DFT results

With DFT-PBEsol, we obtain for InGaMgO$_4$ (11$\bar{2}$0) [R3m, no. 160] (film thickness 8.4 Å) an E$_{surf}$ of 1.24 J m-2.
With Stillinger-Weber (force field), we obtain for CdHg$_2$Zn$_2$Te$_5$ [Imm2, no. 44] a mean atomic volume of 31.5 Å3/atom.